Computed values

formula; functional; remark; boron-nitrogen distance in the activated complex (bond being broken) [Å]; absolute value of the transition-state imaginary frequency, frozen slab [cm⁻¹]; net atomic Bader charges summed over the adsorbate in the transition state [e]; zero-point energy correction to the forward activation energy [eV]
the reaction BN* → B* + N* on Ir(211); rev-vdW-DF2; the barrier may be too low, as DFT didn't follow the whole path; 2.38; 165; -0.32; -0.03